{"formula": "Ag₂MnSbSe₄", "sg": "Pmn2₁", "xc": "r2SCAN+rVV10", "electronic density of states N(EF) with SO coupling [per eV per atom]": 0.16}
{"formula": "Mg3W2Al18", "sg": "Fd-3m", "xc": "r2SCAN", "electronic density of states N(EF) with SO coupling [per eV per atom]": 0.24, "cohesive energy per atom with spin-orbit coupling (SOC) [eV atom⁻¹]": 3.80}
{"formula": "VRe", "sg": "Pm3̄m", "xc": "r2SCAN", "electronic density of states N(EF) with SO coupling [per eV per atom]": 0.38}
{"formula": "Y₅RuIr₄", "sg": "P4/mmm", "xc": "r2SCAN", "electronic density of states N(EF) with SO coupling [per eV per atom]": 0.33, "cohesive energy per atom with spin-orbit coupling (SOC) [eV atom⁻¹]": 5.94}